Task: estimate the r2SCAN+rVV10 result for the (100) surface plane of ScGaO3 (space group C2/m).
Answer: ionization potential (IP) 6.73 eV

Q: What does DFT-r2SCAN give for the (001) surface plane of ZnGa4SnSi3O15 (space group P21/m)?
A: The ionization potential (IP) is 8.02 eV.